Calculated properties

## zinc-blende SiGe (space group F-43m), Ni on Si's site, an ordered alloy, charge -2, spin 1, about C3v symmetry, nucleus: Ni with 4 Ge at 2.33 Å, part of the defect and with the most spin
HSE06 results
remark: transition-metal guests' couplings missed their lab check; the orbital term is left out, and may be large
axial nickel-61 hyperfine coupling constant b (convention A∥ = a + 2b): 12.9 MHz

## amorphous InGaZnO4 cooled from the melt at 270 K/ps, O atom (bonded to 1 In and 2 Ga; 2.65 Å from the defect) at interstitial H (charge +1; as a hydroxyl; nearest metals Zn at 2.3 Å, Zn at 2.5 Å, Ga at 2.7 Å, Ga at 3.0 Å and In at 3.0 Å)
r2SCAN results
remark: not checked against measurements; a learned potential made the glass; without the cell's charged background, about 0.2 eV higher per unit of positive charge; with the core hole its sign may differ
O 1s binding energy shift in the initial-state approximation, relative to the O mean in the pristine film: -0.01 eV
initial-state chemical shift of the O 1s XPS binding energy from the same atom's defect-free value: 0.07 eV

## clean monoclinic ZrO2(-111) slab, N atom (bonded to 2 C and Zr; one of 2 alike) of intact adsorbed Zr(NEtMe)4, adsorbate coverage of 0.75 per nm²
r2SCAN+rVV10 results
N-C bond length (min): 1.44 Å
longest N-C bond distance: 1.46 Å
bonded N–Zr distance: 2.10 Å
Δz above the uppermost heavy atom of the adsorbate-free surface: 2.6 Å

## alpha-Al2O3 (space group R-3c), Si–Ga defect pair (Si_Al–Ga_Al), charge state +1
r2SCAN results
Bader atomic charge at a single O site (distance to defect centre: 2.7 Å): -1.61 e
Bader atomic charge at a single O site (distance to defect centre: 2.8 Å): -1.67 e
Bader atomic charge at a single O site (distance to defect centre: 2.9 Å): -1.57 e
Bader atomic charge at a single O site (distance to defect centre: 3.1 Å): -1.67 e
net Bader charge of one oxygen atom located 3.6 Å from the center of the defect, for the lower-valued of 2 kinds of site there: -1.67 e
q_Bader(O) for one atom 3.6 Å from the defect center (higher of 2 distinct values at this distance): -1.57 e

## Si3H8(ads) → SiH3SiH2(ads) + SiH3(ads) on Si-terminated MoSi2(112) (tetragonal phase) precovered with 1.8×10¹⁴ C6H6 per cm², simulation cell of 1.65 nm² in the surface plane
harmonic transition-state theory on rev-vdW-DF2 results
remark: this method missed its lab check on clean surfaces' barriers; only an estimate, as no saddle converged
log₁₀ of the forward rate constant kf (s⁻¹) at 200 °C: 2.8
log₁₀ of the forward rate constant kf (s⁻¹) at 300 °C: 4.3
log₁₀ of the forward rate constant kf (s⁻¹) at 400 °C: 5.3
log₁₀ of the reaction probability per gas-surface collision at 300 °C, without blocking by the layer: -6.3

## S-substitutional Ta in freestanding ML 2H-MoS2
r2SCAN+rVV10 results
remark: not checked against measurements
energy of formation of the charge-neutral defect, using elemental bcc Ta and α-phase S as references: 4.97 eV

## dangling bond on an N atom bonded to two Ga atoms and one Al atom close to the Al0.25Ga0.75N(0001)/Al2O3 interface, 1.1 Å into the Al0.25Ga0.75N from interface 2, the N face, (000-1), of Al0.25Ga0.75N against Al2O3, total charge 0, reaction: N-H → bare N + H on a nearby anion
HISS + transition-state theory with a kT/h prefactor results
remark: one path at one site in one model; not checked against measurements
base-10 logarithm of the zero-point-corrected forward rate in s⁻¹ at 125 °C: -14.1
base-10 logarithm of the zero-point-corrected forward rate in s⁻¹ at 400 °C: -2.9

## Be and Hf co-doped wurtzite GaN (8.33% and 8.33% of cation sites, respectively), relaxed lattice parameters and positions (zero stress), one Ga40Be4Hf4N48 SQS, no configurational averaging
HSE06 results
remark: not checked against measurements
clamped static relative permittivity perpendicular to the c axis: 9.92
εzz (static, z ∥ c) at constant strain: 11.75

## otherwise H-covered Si(110), gain peak (mostly the umbrella of CH3 bonded to Si) in the infrared difference spectrum (after less before, reacting groups only, field normal to the surface, 20 cm-1 line width) of the step SiH3CH3(g) → SiH3* + CH3* (at two bonded surface atoms (bare Si and bare Si)), 1.3 nm² cell
r2SCAN+rVV10 results
remark: not checked against measurements; the product may have lower forms
increase in IIR per cell, reported as one line of the same peak amplitude: 5.1 km/mol

## isolated slab with 6 metal-atom layers built from bulk P21/c Hf0.5Zr0.5O2 in the (-111) orientation, Hf and Zr in alternate planes, 2×1 cell, bare, doped with 2 La for Hf and 1 O vacancy per 88 Å² cell, dopants in the outermost cation layer
r2SCAN+rVV10 results
remark: not checked against measurements
average bond-vector change from doping in cation layer 1, counting from the doped side: 0.35 Å
average bond-vector change from doping in cation layer 2, counting from the doped side: 0.08 Å
average bond-vector change from doping in cation layer 3, counting from the doped side: 0.02 Å
average bond-vector change from doping in cation layer 4, counting from the doped side: 0.01 Å
average bond-vector change from doping in cation layer 5, counting from the doped side: 0.01 Å
average bond-vector change from doping in cation layer 6, counting from the doped side: 0.00 Å

## gaseous Hf(OMe)4(NCMe), name: (acetonitrile)tetramethoxohafnium
G0W0@ωB97X-D3(BJ)//ωB97X-D3(BJ) results
remark: not checked against measurements
IE of occupied level 7, numbered from the top with degenerate levels merged: 14.4 eV
IE of occupied level 8, numbered from the top with degenerate levels merged: 14.4 eV
IE of occupied level 9, numbered from the top with degenerate levels merged: 14.6 eV
IE of occupied level 10, numbered from the top with degenerate levels merged: 14.8 eV
IE of occupied level 11, numbered from the top with degenerate levels merged: 14.9 eV
IE of occupied level 12, numbered from the top with degenerate levels merged: 15.7 eV

## SiO2 on Si(001), Si dangling bond (backed by three O) with Sb in place of the Si (charge 0; 3.0 Å into the amorphous SiO2 from the interface; nearest its centre are Sb at 0.0 Å, O at 1.9 Å and O at 1.9 Å) in a stack
PBEsol on HSE06 geometries results
remark: atoms' shifts narrowly missed their lab check; one small model of the interface
initial-state O 1s core-level shift (CLS) in binding energy due to the defect for a single atom at 1.9 Å from its centre (lower in value of 2 inequivalent sites there): -0.30 eV
defect-induced O 1s core-level binding energy shift (initial-state approximation, single atom at 1.9 Å from the defect centre, higher-valued of 2 groups there): -0.22 eV
change in initial-state O 1s binding energy caused by the defect at one atom 2.0 Å from its centre: -0.25 eV
change in initial-state Si 2p binding energy caused by the defect at one atom 3.3 Å from its centre: -0.23 eV
change in initial-state Si 2p binding energy caused by the defect at one atom 3.4 Å from its centre: -0.20 eV
change in initial-state O 1s binding energy caused by the defect at one atom 3.5 Å from its centre: 0.13 eV

## amorphous In-Ga-Zn oxide (In:Ga:Zn = 1:2:1), O atom (bonded to 2 Ga and 1 Zn; 3.43 Å from the defect) at an O vacancy (charge 0; the missing O was bonded to 1 In and 3 Ga; nearest metals Ga at 1.4 Å, In at 2.0 Å, Ga at 2.3 Å, Ga at 2.6 Å and Ga at 3.5 Å)
r2SCAN results
remark: such values missed their lab check; a learned potential made the glass
¹⁷O QCC (C_Q): 4.69 MHz
electric field gradient asymmetry parameter: 0.84

## silicon dangling bond bonded to three N with Al substituted for the silicon atom, near the interface of Si3N4 on the polar faces of GaN, amorphous Si3N4 on GaN(000-1) (N face), interface no. 2, 1.0 Å from the interface into the Si3N4
HISS results
remark: one site in one model; a hybrid's energy for a metal is a doubtful reference; not checked against measurements
passivation reaction energy (negative if exothermic) exchanging atoms with fcc Al and Si (Fermi level at mid-gap of GaN): -0.68 eV

## In at the Mo(110)/TiN(111) coincidence interface with Ti-terminated TiN, 1 solute per 0.98 nm², 14:13 surface unit cell match, twist angle 0.8°, TiN strain 0.2% and -2.7%
r2SCAN results
remark: not checked against measurements; an idealized interface, with no sites tried inside the TiN
E_seg at the most favorable segregation site, relative to a substitutional site in bulk Mo (negative if bound): -0.61 eV

## hexagonal La2O3, Co atom occupying a La lattice site (Co_La), total magnetization (μB): 6 for q = +2, 5 for q = +1
HSE06 results
remark: the same atoms are lower as another defect; the spin is unsure; from an extrapolated curve; such values missed their lab check
energy released on relaxing charge state +2 from the equilibrium geometry of charge state +1 to its own: 1.00 eV
Huang–Rhys factor S for relaxation in charge state +2 from the geometry of charge state +1: 38

## the reaction Rh(CH2CHCH2)(CO)2* → Rh(CH2CHCH)(CO)2* + H* on Si-terminated MnP-type RhSi(011) (axes b < a < c) precovered with 20.2 Rh per nm², 1.58 nm² cell
harmonic transition-state theory on RPBE//rev-vdW-DF2 results
remark: an adsorbed state may be short-lived; it may split as it lands; the barrier may be too high, as the path starts above the reactants' lowest state; may be too fast, as any rise to the separated fragments isn't counted
log₁₀ of the forward rate constant kf (s⁻¹) at 200 °C: 6.7
log₁₀ of the forward rate constant kf (s⁻¹) at 300 °C: 8.0
log₁₀ of the forward rate constant kf (s⁻¹) at 400 °C: 8.9

## WSe2 stack of 6 layers with layer stacking AbA BcB CaC AbA BcB AbA, sites lettered from the bottom, site order: bottom to top, uppercase = anion
rev-vdW-DF2 with spin-orbit coupling results
remark: not checked against measurements
contribution of layer 5 from the bottom to the conduction band minimum: 2 %
contribution of layer 6 from the bottom to the conduction band minimum: 1 %

## gas-phase dissociation SbCl2(OiPr)⁻ → SbCl2⁻ + OiPr
ωB97M-V//ωB97X-D3(BJ) results
remark: not checked against measurements; a ground state's spin is unsure
0 K dissociation energy: 2.77 eV

## the gas-phase oxidative addition Ru(CH2CHCHCH2)(CO)2 + SiH2Cl2 → Ru(CH2CHCHCH2)(SiH2Cl)Cl(CO)2
ωB97X-D3(BJ) results
distance in the product between the formerly bonded Si and Cl atoms: 2.84 Å
Mayer bond order of the broken Si-Cl bond in the product: 0.12
Mayer bond order between the newly bonded Ru and Si atoms in the product: 0.84

## bare Ge(100) slab with p(2×2) dimer buckling, N atom (bonded to N and C, and to Ge of the surface) of intact adsorbed benzotriazole, adsorbate coverage of 0.78 per nm²
r2SCAN ΔSCF on r2SCAN+rVV10 geometries results
remark: not checked against measurements; less sure, as electrons probably drifted into a level that the hole pulls down
core-level N 1s binding-energy shift (relative to N bonded to N and C in gaseous benzotriazole): 0.56 eV
final-state (screening) part of the N 1s shift (relative to N bonded to N and C in gaseous benzotriazole): -2.26 eV

## hafnon (HfSiO4), H–Al defect pair (H_i–Al_Si), most favourable atomic arrangement for each defect charge
DD-r2SCAN results
remark: not checked against measurements
charge-state transition level (+1/0) referenced to the VBM: 1.04 eV
∂(ε(+1/0) − E_VBM)/∂P: -4 meV/GPa
pressure coefficient of the depth of the (+1/0) charge transition level below the conduction band edge: 28 meV/GPa

## SiH2Cl2* → SiHCl2* + H*, Ni/Si-terminated NiSi(111), 0.6 iPr-dad nm⁻² precoverage, 1.54 nm² cell, iPr-dad: 1,4-diisopropyl-1,4-diazabutadiene
optB88-vdW//rev-vdW-DF2 results
remark: not checked against measurements
reaction energy for separately adsorbed reactants and products: -1.35 eV

## Pca2_1 Hf0.5Zr0.5O2 (010) slab in vacuum (4 cation layers), polar c axis, alternating Hf/Zr planes, 2 × (O → 2 F) per 27 Å² surface cell on each side
PBEsol on r2SCAN+rVV10 geometries results
remark: not checked against measurements; the bare film is only metastable; it may have no barrier to the lower form; only metastable
oxygen-to-fluorine substitution energy of the bare film per O replaced by 2 F (reactant HF, byproduct H2O, negative if favorable): -2.232 eV

## C diffusion along the coincidence interface of Rh(111) with N-terminated wurtzite AlN(000-1), 4:3 coincidence cell, rotation angle 30°, AlN strained by -0.1% and -0.1%
RPBE results
remark: the same calculation in r2SCAN missed its lab check; an idealized interface
Q along [-101] (formation + migration): 1.31 eV
Q along [1-21] (formation + migration): 1.31 eV
activation energy in the easiest direction minus the bulk value: -0.23 eV
ΔQ + E_seg for the direction of lowest activation energy, with ΔQ = Qgb − Q_bulk: -0.64 eV

## Zn-substituted InAlP2 (P-4m2, 3.12% of Al atoms replaced, dopant density 3.4×10²⁰ cm⁻³), atomically ordered alloy, neutral dopants on a regular lattice, r2SCAN cell of the dopant-free crystal
r2SCAN results
remark: not checked against measurements
spin-orbit correction to the Fermi level's depth below the valence band maximum of the undoped host with rigid bands at the same hole density: 0.024 eV

## non-crystalline In-Zn oxide of metal composition In:Zn = 1:3, Zn atom (bonded to 4 O; 3.94 Å from the defect) at an O vacancy with one H 4.1 Å away (charge -1; as H on metal; the missing O was bonded to 1 In and 3 Zn; the metals nearest to the vacant site are In at 1.4 Å, Zn at 1.8 Å, Zn at 2.1 Å, Zn at 2.7 Å and Zn at 3.3 Å)
HSE06 on r2SCAN geometries results
remark: such values missed their lab check; a learned potential made the glass; it may ionize in a larger cell; metals trap two of the electrons, and in HSE06 such forms are almost never as stable as charge +1
⁶⁷Zn NMR quadrupolar coupling parameter C_Q: 16.6 MHz

## amorphous multicomponent oxide with In, Ga and Zn cations in a mole ratio of 1:3:2, Zn atom (with a share of the trapped electrons; neighbours O at 1.97, 1.98 and 2.19 Å; nearest metal In at 2.62 Å; 2.77 Å from the defect) at interstitial H (charge -1; as a hydroxyl; nearest metals Zn at 2.4 Å, Ga at 2.4 Å, In at 2.7 Å, Zn at 2.8 Å and Zn at 2.8 Å)
r2SCAN results
remark: a learned potential made the glass; metals trap two of the electrons, and in HSE06 such forms are almost never as stable as charge +1
s-electron gain inside the atomic sphere vs. the same atom with no defect: 0.07

## gas-phase formation of W(SiCl3)Br4 and HBr from WBr5 and SiHCl3 by silylation
transition-state theory with Eckart tunneling on ωB97M-V//ωB97X-D3(BJ) results
remark: not checked against measurements; strong spin-orbit coupling is left out
log₁₀[k∞(100 °C)/(cm³ molec⁻¹ s⁻¹)]: -33.5
log₁₀[k∞(200 °C)/(cm³ molec⁻¹ s⁻¹)]: -29.7
log₁₀[k∞(300 °C)/(cm³ molec⁻¹ s⁻¹)]: -27.2
log₁₀[k∞(400 °C)/(cm³ molec⁻¹ s⁻¹)]: -25.4

## zinc-blende GaP (space group F-43m), Ca on Ga's site
r2SCAN results
remark: this charge state isn't settled
Bader charge on Ca for defect charge state q = +1: 1.42 e

## amorphous multicomponent oxide with In, Ga and Zn cations in a mole ratio of 2:1:3, O atom (bonded to 2 Ga and 1 Zn; 3.30 Å from the defect) at interstitial H (charge +1; as a hydroxyl; nearest metals Zn at 2.6 Å, Ga at 2.8 Å, In at 2.8 Å, In at 2.8 Å and Ga at 2.9 Å)
r2SCAN results
remark: not checked against measurements; a learned potential made the glass; includes a lasting rearrangement of the glass; without the cell's charged background, about 0.2 eV higher per unit of positive charge; with the core hole its sign may differ
O 1s binding energy shift in the initial-state approximation, relative to the O mean in the pristine film: -0.45 eV
initial-state chemical shift of the O 1s XPS binding energy from the same atom's defect-free value: -0.18 eV

## vitreous Si2N2O, reaction Si-O + H2S → Si-SH + H-O of one molecule with one Si-O bond, for one 1.63 Å Si–O bond selected for low transition-state energy, attacked Si coordinated by 3 O and 1 N, leaving O by 2 Si, Si–O–Si angle 122°
transition-state theory on r2SCAN+rVV10 results
remark: not checked against measurements; a learned potential made the glass; may be several orders of magnitude too high; the attacked bond doesn't fully break; no tunnelling or back reaction
log10(k/s⁻¹) at 25 °C, with the molecule already next to the bond: -5.3
log10 per-bond rate (s⁻¹, equilibrated with 1 bar of gas, 25 °C): -15.3